Calculated properties

Task: estimate the PBEsol result for a neutral H interstitial defect in TaNb$_7$N$_5$ in Amm2 (26-atom cell).
Answer: density of states within about 0.4 eV of the Fermi energy 0.527 states/eV per atom

Task: estimate the PBEsol result for substitutional vanadium on the W site (next to 8 W) in Ta$_4$W$_5$ in I4/mmm (1 in 15).
Answer: substitution energy E$_{sub}$ 0.25 eV